Compound; Symmetry; Case; experiment; Functional; Remark; Result
monoclinic Zn2H4C(CO3)2; Cm, no. 8; -; -; DFT-r2SCAN; -; formation energy per atom -1.1 eV atom⁻¹
wurtzite boron phosphide; -; carriers: holes, per-atom: 0.05; -; DFT-r2SCAN; -; "r2SCAN T_c for p-type doping of 0.05 holes per atom 0.0 K; superconducting T_c from an anisotropic r2SCAN calculation at a hole concentration of 0.05 per atom 0.0 K; EPC constant λ at a p-type doping level of 0.05 holes/atom (r2SCAN) 0.24; Allen–Dynes log-average phonon frequency (0.05 holes/atom, r2SCAN) 61.9 meV"
orthorhombic Ni2Zr3Lu; Cmmm, no. 65; -; -; DFT-r2SCAN; -; "volumetric mass density 8.23 g/cm3; formation energy with respect to competing phases 66 meV per atom; cohesive energy (E_coh) 5.38 eV atom⁻¹; electronic DOS g(E_F) 0.91 per eV per atom"
Pt4Be3; I4/mmm; -; -; DFT-r2SCAN; -; net magnetization 0.0 μB/atom
triclinic Sn2InF5; P-1, no. 2; gap: G0W0, wavelength: 589, thickness: 500; -; r2SCAN with independent particles and G0W0's gap, where absorption reaches 1 per μm; by direct transitions alone, 0.28 eV above the indirect gap; optical absorption edge taken at α = 1 μm⁻¹ 5.04 eV
T′-PdLa2O4; I4/mmm, no. 139; -; density = 7.177 g/cm³ (powder, X-ray); DFT-r2SCAN; -; "volumetric mass density 7.11 g/cm3; electronic DOS g(E_F) 0.41 per eV per atom"
tetragonal NbNaN2; I-42d, no. 122; -; -; DFT-HSE06; -; calculated VBM–CBM gap 3.4 eV
ZnAl2S4; I-42m; -; -; DFT-r2SCAN; -; "thermal pressure coefficient at room temperature (r2SCAN) 1.04 MPa/K; thermoelastic relaxation strength at room temperature (r2SCAN) 3.64 parts per thousand"